{"formula": "B2 VRu", "sg": "Pm-3m", "case": "Pb incorporated on the vanadium sublattice (Pb_V), 1 in 16", "xc": "r2SCAN+SOC", "density of states within about 0.4 eV of the Fermi level [states/eV per atom]": 1.379}
{"formula": "LaYGaAl intermetallic", "sg": "F-43m", "case": "Ge incorporated on the Al sublattice (GeAl), 1 in 16", "xc": "DFT (LDA)", "density of states within about 0.4 eV of the Fermi level [states/eV per atom]": 0.512}
{"formula": "RhPt3Al4 intermetallic", "sg": "R3", "case": "neutral Al vacancy defect (VAl) (next to 6 Al, 6 Pt and 1 Rh), 32-atom cell", "xc": "MS-B86bl", "density of states within about 0.4 eV of the Fermi level [states/eV per atom]": 0.427}
{"formula": "CoCrO4", "sg": "Cmcm", "case": "(110) surface, 4.5 Å film", "xc": "hybrid DFT (HSE06)", "net magnetic moment [μB per atom]": 0.50}
{"formula": "VPtGa intermetallic", "sg": "I4mm", "case": "neutral Pt vacancy defect (Va_Pt), 27-atom cell, from the pure elements", "xc": "DFT (r2SCAN)", "formation energy [eV]": 1.96}
{"formula": "V3Rh5 intermetallic", "sg": "Amm2", "xc": "DFT (r2SCAN)", "formation energy [eV per atom]": -0.40}
{"formula": "Hf4AuZnC2", "sg": "P-6m2", "case": "O substituting for C, 1 in 8", "xc": "DFT (r2SCAN)", "density of states within about 0.4 eV of the Fermi level [states/eV per atom]": 0.510}
{"formula": "Mg3La3Ir2Au", "sg": "P31m", "case": "neutral Mg-on-Ir antisite, 27-atom cell, from the pure elements", "xc": "PET-MAD-S 1.6 (machine-learned potential)", "formation energy [eV]": 1.88}
{"formula": "RbSnCl3", "sg": "R-3", "case": "Tl substituting for Sn, 12.5% Tl", "xc": "DFT (PBEsol)", "calculated widest gap near the Fermi level [eV]": 3.087, "calculated gap between filled and empty levels [eV]": 0.050}
{"formula": "manganese rhodium germanide Mn2Rh3Ge", "sg": "P-3m1", "case": "(11-20) face, 4.2 Å film", "xc": "hybrid DFT (HSE06)", "work function [eV]": 4.47}
{"formula": "ScAgZnAl intermetallic", "sg": "F-43m", "case": "(110) face, 9.1 Å film", "xc": "DFT (r2SCAN)", "work function [eV]": 4.23}
{"formula": "ordered W0.75Mo0.25 (100) surface", "sg": "P4/nmm", "case": "4.7 Å film", "xc": "DFT (r2SCAN)", "mean distance to the nearest neighbour [Å]": 2.577, "distance between the film's outermost nuclei [Å]": 3.038, "shortest distance between two atoms [Å]": 2.307}
{"formula": "MnB2GeO6", "sg": "R-3", "case": "neutral Mn vacancy defect (VMn), 40-atom cell, from the pure elements", "xc": "DFT (r2SCAN)", "formation energy [eV]": 5.58}
{"formula": "ordered Cd0.75Hg0.25S (110) surface", "sg": "Pmn21", "case": "10.8 Å film", "xc": "HLE17", "ionization potential [eV]": 7.39}
{"formula": "Zr2N2O (100) surface", "sg": "I4/mmm", "case": "6.0 Å film", "xc": "r2SCAN+rVV10", "surface energy [J/m²]": 1.28}
{"formula": "tantalum tungsten nitride TaWN", "sg": "P4/nmm", "case": "Sb incorporated on the Ta sublattice (SbTa), 1 in 8", "xc": "PET-MAD-S 1.6 (machine-learned potential)", "substitution energy [eV]": 5.21}
{"formula": "SnGeSi4N8", "sg": "Pm", "case": "neutral Si vacancy (site 1 of 4), 28-atom cell, from the pure elements", "xc": "DFT (r2SCAN)", "remark": "doubtful: the cell, or its vacuum, may be too small for this result", "formation energy [eV]": 10.21}
{"formula": "Ti5NbC2N4", "sg": "P3m1", "case": "neutral N vacancy defect (VN) (site 1 of 4), 48-atom cell, from the pure elements", "xc": "DFT (PBEsol)", "formation energy [eV]": 2.23}
{"formula": "Na2SiTeO6", "sg": "R3", "case": "Cl incorporated on the O sublattice (ClO) (4-fold site), 1 in 24", "xc": "r2SCAN0", "calculated widest gap near the Fermi level [eV]": 2.587, "calculated gap between filled and empty levels [eV]": 2.283, "net spin moment of the cell [μB]": 1, "largest spin moment on one atom [μB]": 0.161}
{"formula": "magnesium gallium arsenide MgGaAs", "sg": "C2", "case": "(001) face, 22.5 Å film", "xc": "HISS+SOC", "remark": "doubtful: the cells may differ in a second way, such as a distortion that only some of them made, so their differences needn't come from the stated change", "calculated band gap [eV]": 0.77}
{"formula": "Nb5Cu intermetallic", "sg": "P4/mmm", "case": "(110) face, 9.3 Å film", "xc": "hybrid DFT (HSE06)", "density of states within about 0.2 eV of the Fermi level [states/eV per atom]": 0.701}
{"formula": "Y6Sb2As3Te", "sg": "P-1", "case": "neutral native Te interstitial (Te_i), 36-atom cell, from the pure elements", "xc": "MACE-MPA-0 (machine-learned potential)", "formation energy [eV]": 2.77}
{"formula": "AgAuCu4Ga2Te8", "sg": "Imm2", "xc": "DFT (r2SCAN)", "volume [Å³ per atom]": 27.4}
{"formula": "V5Co", "sg": "Cmmm", "case": "neutral C interstitial, 36-atom cell, Co-rich", "xc": "WC", "remark": "doubtful: it includes the strain energy of another functional's geometry", "formation energy [eV]": -0.76}